First-principles data

Within HSE06 on r²SCAN geometries, an O atom (bonded to 2 Ga and 1 Zn; 2.71 Å from the defect) at an O vacancy holding two H (charge +2; as one H on metal and a hydroxyl; the missing O was bonded to 2 Ga and 1 Zn; nearest metals Ga at 1.7 Å, Ga at 1.9 Å, In at 4.0 Å, Ga at 4.0 Å and Zn at 4.2 Å) in amorphous InGaZnO4 of low density (5.24 g/cm³) (remark: such values missed their lab check; a learned potential made the glass) is found to have a NQCC C_Q for ¹⁷O of 4.76 MHz.